{"compound": "(101) surface of α-cristobalite SiO₂ with a single-silanol density of 4.9 nm⁻²", "system": "C atom (in C6H18Cl2GeSbSi2; bonded to 3 H and Si; one of 6 alike) of the adsorbed product of the step O-GeCl3* + Sb(SiMe3)3 → O-GeCl2(Sb(SiMe3)2)* + SiMe3Cl (earlier: GeCl4 binds at O-H and loses Cl as HCl), adsorption density 0.61 nm⁻²", "method": "PBEsol ΔSCF on r2SCAN+rVV10 geometries", "remark": "not checked against measurements; the product may have lower forms; less sure, as electrons probably drifted into a level that the hole pulls down", "core-level C 1s binding-energy shift (relative to C bonded to 3 H and Si in gaseous Sb(SiMe3)3) [eV]": 0.17}
{"compound": "acetone adsorbed on Si(111), with one H on each top Si atom", "system": "coverage 0.87 per nm², intact", "method": "rev-vdW-DF2//r2SCAN+rVV10", "remark": "not checked against measurements; at best metastable, as a reacted form is lower in r2SCAN+rVV10", "adsorption energy (negative if bound) [eV]": -0.24}
{"compound": "Si(CH3)3(OC(CH3)(CHC(CH3)(O))) adsorbed on Pt(111)", "method": "detailed balance with unit sticking on r2SCAN+rVV10//rev-vdW-DF2", "remark": "the same calculation in rev-vdW-DF2 missed its lab check on binding energies", "log10 of the desorption rate constant in s⁻¹ (200 °C)": -4.2, "log10 of the desorption rate constant in s⁻¹ (300 °C)": 0.1, "log10 of the desorption rate constant in s⁻¹ (400 °C)": 3.0}
{"compound": "single Zr atom adsorbed on monolayer 1T-ZrS₂", "method": "transition-state theory on rev-vdW-DF2 with r2SCAN+rVV10's prefactor", "remark": "the same calculation in r2SCAN+rVV10 missed its lab check on barriers", "rate per path of hopping in the easiest direction (25 °C) [s⁻¹]": 0.00045, "rate per path of hopping in the easiest direction (100 °C) [s⁻¹]": 0.73, "rate per path of hopping in the easiest direction (250 °C) [s⁻¹]": 3300, "rate per path of hopping in the easiest direction (400 °C) [s⁻¹]": 350000}
{"compound": "gas-phase ligand exchange between SiHCl(CH₃)₂ and AlH₃ to form SiH₂ClCH₃ and AlH₂(CH₃)", "method": "PBE0-D3(BJ)//ωB97X-D3(BJ)", "remark": "not checked against measurements", "reaction enthalpy at 298 K [kJ/mol]": 8.0}
{"compound": "indium(III) phosphide", "system": "In-site Cu (Cu_{In}), total spin moment of 1 μB in the -1 charge state and 0 μB in the -2 charge state", "method": "HSE06", "remark": "such energies were too low in their lab check", "vertical emission energy if radiative (electron capture at charge -1) [eV]": 0.55, "vertical photoionization energy (electron release from charge -2) [eV]": 0.80, "vertical emission energy if radiative (hole capture at charge -2) [eV]": 0.55, "vertical photoionization energy (hole release from charge -1) [eV]": 0.80}
{"compound": "monoclinic ZrO2", "space_group": "P21/c", "system": "Al on Zr's site next to C on O's site, charge +2, at a 3-fold site of O, C1 symmetry, local vibrational mode: the 2nd highest of 2, mainly a stretch of O-C", "method": "r²SCAN", "remark": "its lab check passed, but had no case like this", "harmonic wavenumber [cm-1]": 1010, "harmonic wavenumber (¹³C in place of ¹²C at the defect's C) [cm-1]": 985, "harmonic wavenumber (¹⁸O in place of ¹⁶O at an O 1.39 Å from the defect's C) [cm-1]": 995}
{"compound": "GaSb (F-43m) with Si on 3.12% of the Ga sites (5.5×10²⁰ cm⁻³)", "system": "periodic array of neutral dopants, at the undoped r2SCAN+rVV10 lattice, no spin-orbit coupling", "method": "TASK on r2SCAN geometries", "remark": "not checked against measurements", "dopant scattering potential for electrons (rms matrix element times cell volume, between states 0.89 Å⁻¹ apart and 0.14 eV from the band edge) [eV Å³]": 89}
{"compound": "A-lanthana", "system": "O-site C (C_{O}), overall spin moment 1 μB when the defect charge is +1, 2 μB when it is 0, metastable arrangement when it is +1", "method": "DD-r2SCAN", "remark": "one charge is never the lowest (negative U); a lower electronic state was found; such values missed their lab check", "emission width at 0 K (electron capture at charge +1) [eV]": 0.43}
{"compound": "amorphous In-Ga-Zn oxide (In:Ga:Zn = 10:1:1)", "system": "In atom (bonded to 5 O; 3.30 Å from the defect) at an O vacancy (charge +2; the missing O was bonded to 3 In; nearest metals In at 1.8 Å, In at 2.4 Å, In at 2.5 Å, In at 3.2 Å and In at 3.3 Å)", "method": "r²SCAN", "remark": "not checked against measurements; a learned potential made the glass; without the cell's charged background, about 0.2 eV higher per unit of positive charge; with the core hole its sign may differ", "initial-state In 1s binding-energy shift (relative to its element's mean in the defect-free film) [eV]": 0.25, "initial-state In 1s binding-energy shift (relative to the same atom without the defect) [eV]": 0.17}
{"compound": "amorphous Ga-Zn mixed oxide with a molar Ga-to-Zn ratio of 5:1", "system": "O atom (bonded to 3 Ga at 1.82 to 1.95 Å), defect-free, melt-quenched sample 4", "method": "r2SCAN with semicore states", "remark": "such values missed their lab check; a learned potential made the glass", "quadrupole coupling C_Q of ¹⁷O [MHz]": 4.84}
{"compound": "three-step thermal Ir ALD (Ir(acac)3 → O₃ → H₂) on Ir(211)", "system": "doses: 10 Pa for 2 s then 100 Pa for 10 s then 100 Pa for 10 s, with 5 s purges, acac: acetylacetonate", "method": "a mean-field microkinetic model on optB88-vdW//rev-vdW-DF2 (worse than guessing on published processes)", "remark": "this model missed its lab check; every site acts as a step edge in the model; the model has no sink for the precursor's carbon, so any that stays limits growth; self-limited growth", "net Ir growth per cycle (200 °C) [atoms/nm²]": 0.72, "net Ir growth per cycle (300 °C) [atoms/nm²]": 0.89}
{"compound": "clean TiN(100) surface after addition of 11.2 H/nm²", "system": "recoil ejection of TiH from the surface, centre-of-mass kick of 8.857 eV on TiH along the outward normal, anchored by 4 Ti-N and 1 Ti-H bonds, Ti lying 2.67 Å under the highest atom, 0.71 nm² cell, 0 K, one trajectory", "method": "r2SCAN molecular dynamics", "largest displacement in the slab (as the TiH comes clear) [Å]": 0.72}
{"compound": "the reaction RuF5* + AlH3* → AlH3F* + RuF4* on Al/Ru-terminated RuAl(110)", "method": "RPBE//rev-vdW-DF2", "remark": "a lower minimum lies just before the saddle; the top lies below the separated reactants or products", "activation barrier from the separately adsorbed reactants [eV]": -0.11}
{"compound": "molybdenum monocarbide", "space_group": "P6̄m2", "system": "Mo-site Os (Os_{Mo}), Δμi ≤ 0 and vacancy E_f ≥ 0 as the only bounds on the rich limits, no limits from other compounds", "method": "RPBE on r2SCAN geometries", "remark": "not checked against measurements", "solution energy (Mo-rich, Os from bulk Os) [eV]": 0.81, "solution energy (C-rich, Os from bulk Os) [eV]": 0.44}
{"compound": "Mo(N(CH3)2)4 adsorbed on Mo(321) precovered with 6.6 CO per nm²", "system": "surface cell area 1.67 nm²", "method": "optB88-vdW//rev-vdW-DF2", "remark": "the same calculation in rev-vdW-DF2 missed its lab check on clean surfaces; the layer rearranges into a higher form than its reference, and a lower one may exist; an adsorbed state may be short-lived", "change in adsorption energy from the clean surface (positive if weaker) [eV]": 1.11}